Computed values

As3Ti5 in P63/mcm, #193, neutral V_{Ti} (5-fold site), 32-atom cell, Ti-rich | r2SCAN | defect formation energy 1.33 eV
GdTlS2 in R-3m, neutral Tl interstitial, 28-atom cell, from the pure elements | HSE06 (remark: doubtful: it includes the strain energy of another functional's geometry) | defect formation energy 3.28 eV
In3MgPd4 in I4/mmm, #139, neutral Pd_{Mg}, 32-atom cell, from the pure elements | r2SCAN | defect formation energy 0.91 eV
Hf4NbN5 in I4/m, neutral Hf vacancy, 30-atom cell, from the pure elements | WC (remark: doubtful: it includes the strain energy of another functional's geometry) | defect formation energy 2.58 eV
HgZn2STe2 in P3m1, neutral Hg vacancy, 24-atom cell, from the pure elements | r²SCAN+D3(BJ)-ATM+SOC (remark: doubtful: it includes the strain energy of another functional's geometry) | defect formation energy 0.85 eV
ordered In0.5Al0.5P0.125As0.875 in R3m, #160, neutral V_{In} (site 1 of 4), 48-atom cell, from the pure elements | PBEsol (remark: doubtful) | defect formation energy 3.09 eV
In2CuMnS4 in I-42m, neutral In vacancy, 32-atom cell, from the pure elements | mBEEF (remark: doubtful: it includes the strain energy of another functional's geometry) | defect formation energy -1.68 eV
cadmium selenide in R3m, #160, neutral Li_{i}, 24-atom cell, Se-rich | PBEsol | defect formation energy -0.19 eV
ordered Ga0.25Al0.75P0.75As0.25 in Amm2, #38, neutral P_{Al} (next to 1 As and 3 P), 32-atom cell, from the pure elements | r2SCAN | defect formation energy 3.41 eV
Ba2CaTe4Y in P2/m, #10, neutral V_{Te} (next to 3 Ba, 2 Ca and 1 Y), 32-atom cell, from the pure elements | r2SCAN | defect formation energy 4.62 eV
ordered Hf0.5Zr0.5Ir2Zn in P4/mmm, #123, neutral Hf_{Zr}, 32-atom cell, from the pure elements | PBEsol | defect formation energy -0.23 eV
Br2H12Sr7 in P-6, #174, neutral V_{Br} (15-fold site), 63-atom cell, from the pure elements | HSE06 (remark: doubtful: a label or description may not fit the structure that was computed) | defect formation energy 4.04 eV
silver gallium telluride in P-4m2, #115, neutral Ga_{i}, 32-atom cell, from the pure elements | PBEsol | defect formation energy 0.93 eV
Co3CuNi4 in P2/m, #10, neutral Ni_{Co} (site 1 of 2), 32-atom cell, from the pure elements | r2SCAN | defect formation energy -0.07 eV
ordered GaP0.75As0.25 in Cc, #9, neutral Ga_{P} (site 1 of 3), 32-atom cell, from the pure elements | r2SCAN (remark: doubtful) | defect formation energy 2.26 eV
InSiTe3, neutral V_{In} in a sheet, 30-atom cell, from the pure elements | SCAN+rVV10 (remark: doubtful: it includes the strain energy of another functional's geometry) | defect formation energy 3.15 eV
HfPtPd2 in Cmcm, neutral Pt-on-Hf antisite, 32-atom cell, from the pure elements | PBEsol | defect formation energy 3.75 eV
Pd6Ge2S in P31m, neutral Ge vacancy, 27-atom cell, from the pure elements | vdW-DF-cx (remark: doubtful: it includes the strain energy of another functional's geometry) | defect formation energy 2.04 eV
Ga2La2Sn in P4/mbm, #127, neutral V_{Sn}, 30-atom cell, from the pure elements | r²SCAN+SOC (remark: doubtful: it includes the strain energy of another functional's geometry) | defect formation energy 2.44 eV
ordered K0.5Na0.5MgBi in P4mm, #99, neutral Mg_{Na}, 24-atom cell, from the pure elements | PBEsol | defect formation energy 1.14 eV
ordered TiPtGe0.25Si0.75 in R3m, #160, neutral V_{Si} (site 1 of 3), 36-atom cell, from the pure elements | PBEsol (remark: doubtful) | defect formation energy 4.53 eV
Ag3BrI2 in Cm, #8, neutral V_{Br}, 30-atom cell, from the pure elements | r2SCAN | defect formation energy 2.87 eV
C2HfTa in R-3m, #166, neutral V_{Ta}, 28-atom cell, from the pure elements | LDA (remark: doubtful: it includes the strain energy of another functional's geometry) | defect formation energy 6.84 eV
Sn3Ge4Si5 in Pm, neutral Si vacancy (site 5 of 5), 24-atom cell, from the pure elements | r2SCAN | defect formation energy 1.64 eV
HfTiAl2 in P4/mmm, neutral Al-on-Ti antisite, 32-atom cell, from the pure elements | HSE06 (remark: doubtful: it includes the strain energy of another functional's geometry) | defect formation energy -0.14 eV
GeSi7Sn6 in Imm2, #44, neutral Sn_{Si} (site 5 of 7), 28-atom cell, from the pure elements | MS1 (remark: doubtful: it includes the strain energy of another functional's geometry) | defect formation energy 0.03 eV
ordered Cd0.25Zn0.75S0.75Te0.25 in Cm, #8, neutral Cd_{i}, 32-atom cell, from the pure elements | LDA (remark: doubtful: it includes the strain energy of another functional's geometry) | defect formation energy 2.23 eV
Ag9LaZn3 in P-1, #2, neutral Zn_{i}, 26-atom cell, from the pure elements | r2SCAN | defect formation energy 1.24 eV
ordered CsNa0.5Li1.5As in Pm, #6, neutral Na_{As} (next to 4 Li and 2 Na), 32-atom cell, from the pure elements | LAK (remark: doubtful: it includes the strain energy of another functional's geometry) | defect formation energy 4.08 eV
Cd2SnO4 in C2/m, neutral Cd-on-Sn antisite, 28-atom cell, from the pure elements | PET-OMat-S (machine-learned potential) | defect formation energy 4.64 eV
ordered Mg0.5Zn0.5O in Cm, #8, neutral V_{O} (site 1 of 6), 36-atom cell, from the pure elements | r2SCAN | defect formation energy 5.90 eV
Al2Ba2CaPt7 in R-3m, #166, neutral Pt_{Al}, 48-atom cell, from the pure elements | PET-OMat-S (machine-learned potential) | defect formation energy 1.87 eV